First-principles data

* Ta₂WCo₉ [P4/mmm, #123]: r2SCAN+SOC tantalum orbital moment m_orb for S ∥ c -0.006 μB, tungsten orbital moment m_orb for S ∥ c 0.006 μB, orbital moment μL of Ta for spins parallel to the a axis -0.007 μB, orbital moment μL of W for spins parallel to the a axis 0.007 μB